| crystal | system | functional | remark | result |
|---|---|---|---|---|
| W(110)/monoclinic HfO2(010)/W(110) heterostructure with 5.6 added O atoms per nm² and La replacing one Hf atom | 2.7 Å from the electrode's outer plane at interface 1, at a site bonded to 6 O, 9.4×10¹³ per cm² | DFT-r2SCAN | one site in one model; not checked against measurements | formation energy at the electrode's Fermi level (against double hcp La and hcp Hf) 0.71 eV |
| interstitial H in a stack of monoclinic HfO2(010) between TiN(001) electrodes with 7.5 extra O per nm² | 10.9 Å from the electrode's outer plane at interface 1, in the monoclinic HfO2, 9.4×10¹³ per cm² | DFT-r2SCAN | one site in one model; only one void was searched; not checked against measurements | formation energy at the electrode's Fermi level (against H2 molecules) 0.89 eV |
| N on O's site in a stack of monoclinic ZrO2(010) between TiN(001) electrodes with 5.5 more O per nm² | 0.7 Å from the electrode's outer plane at interface 1, at a site bonded to 1 Ti + 2 Zr, 9.2×10¹³ per cm² | DFT-PBEsol | one site in one model; the defect moves or rebonds away from this site; includes another atom's leaving its site; includes a wider rearrangement of the stack; not checked against measurements | formation energy at the electrode's Fermi level (against N2 molecules and O2 molecules) 2.82 eV |
| substitutional Si on the Hf site in the W(001)/orthorhombic Hf0.5Zr0.5O2/W(001) stack | 1.0 Å from the electrode's outer plane at interface 1, at a site bonded to 6 O, 7.5×10¹³ per cm² | LAK | one site in one model; the defect moves or rebonds away from this site; includes a wider rearrangement of the stack; far spins add noise; not checked against measurements | formation energy at the electrode's Fermi level (against Si and hcp Hf) 1.88 eV |